## Co3Ni2 (space group R-3m)
r2SCAN results
bulk modulus: 218 GPa